Calculations on the V_Hf–C_i pair in Al3Hf [I4/mmm] (D0₂₂ phase) with r2SCAN + defect scattering theory (remark: not checked against measurements; probably only metastable against splitting into two defects) yield a residual resistivity in the dilute limit (averaged over directions) of 32.0 μΩ cm per at.%, a residual resistivity in the dilute limit (along a) of 29.3 μΩ cm per at.% and a residual resistivity in the dilute limit (along c) of 37.6 μΩ cm per at.%. With r2SCAN + defect scattering theory, we obtain for N at a vacancy of Ru near Ru on Al's site in Ru2Al3 [I4/mmm] (replacing one 2a Al atom) (remark: not checked against measurements) a residual resistivity in the dilute limit (averaged over directions) of 95.7 μΩ cm per at.%, a residual resistivity in the dilute limit (along a) of 65.4 μΩ cm per at.% and a residual resistivity in the dilute limit (along c) of 156 μΩ cm per at.%. Calculations on the V_Al–N_i pair in Al5Mo [R-3c] (vacancy at the Al 18e Wyckoff position) with RPBE + defect scattering theory (remark: not checked against measurements; probably only metastable against splitting into two defects) yield a residual resistivity in the dilute limit (averaged over directions) of 31.6 μΩ cm per at.%. Calculations on Ar on Ru's site near Ru on Al's site in ruthenium aluminide [Pm-3m] with RPBE + defect scattering theory (remark: not checked against measurements; it's magnetic in only some functionals) yield a residual resistivity in the dilute limit of 17.3 μΩ cm per at.%.